{"formula": "Mg3YZn3", "sg": "P6_3/m", "case": "(0001) surface, 6.8 Å thick layer", "xc": "PBEsol", "density of states within about 0.2 eV of the Fermi energy [states/eV per atom]": 0.698}
{"formula": "Hf5Se4", "sg": "I4/m", "xc": "HSE06", "density of states within about 0.2 eV of the Fermi energy [states/eV per atom]": 0.321}
{"formula": "WRu4Al3", "sg": "I4/mmm", "case": "(100) surface, 4.2 Å thick layer", "xc": "PBEsol", "remark": "doubtful", "density of states within about 0.2 eV of the Fermi energy [states/eV per atom]": 1.314}
{"formula": "LaSc2Al3", "case": "slab cut parallel to the (110) plane, ≈12-Å-thick layer with the outermost Al substituted by Ga, indices in the ordered crystal's lattice basis", "xc": "r2SCAN", "density of states within about 0.2 eV of the Fermi energy [states/eV per atom]": 0.525}
{"formula": "fcc platinum", "case": "(110) surface, 9.7 Å thick layer", "xc": "HSE06", "density of states within about 0.2 eV of the Fermi energy [states/eV per atom]": 1.017}
{"formula": "Ta2WMn", "sg": "Fm-3m", "xc": "HSE06", "density of states within about 0.2 eV of the Fermi energy [states/eV per atom]": 0.692, "⟨vF⟩ [10⁵ m/s]": 4.798}
{"formula": "MgOsO4", "case": "slab cut parallel to the (010) plane, thickness ≈ 13 Å, indexed as {110} in the underlying tetragonal cell, S substituted for the outermost O", "xc": "HSE06", "density of states within about 0.2 eV of the Fermi energy [states/eV per atom]": 0.052, "degree of spin polarisation around EF [%]": 29.41}
{"formula": "Si4CGe3", "sg": "P3m1", "xc": "vdW-DF2", "density of states within about 0.2 eV of the Fermi energy [states/eV per atom]": 0.110}